β-gallium(III) selenide in Cc, #9
functional: HSE06
calculated Eg (direct): 2.10 eV
expt.: band gap 1.98 eV (β, 300 K, electrical)

wurtzite aluminum nitride
functional: PBEsol
rigidity modulus μ of the isotropic aggregate: 119 GPa
E_iso: 298 GPa
orientation-averaged Poisson's ratio: 0.253
stiffness matrix element C11: 379 GPa
stiffness matrix element C12: 136 GPa
stiffness matrix element C13: 107 GPa
expt.: shear modulus 128 GPa (isotropic average), Young's modulus 310 GPa (ceramic, 99.8% pure), Poisson's ratio 0.25 (hexagonal, ceramic), C11 410.5 GPa (single crystal, ultrasonic pulse-echo), C12 140 GPa (wurtzite, 300 K), C13 100 GPa